DFT results

formula & symmetry & system & theory & remark & result \\
\hline
Sn5SiGe6 & P31m & neutral Ge vacancy (site 1 of 3), 36-atom cell, from the pure elements & r2SCAN & doubtful: it includes the strain energy of another functional's geometry & defect formation energy 2.10 eV \\
beta-triniobium octabromide & - & two-dimensional crystal, 2-layer slab & PBE & - & ionization potential 4.57 eV \\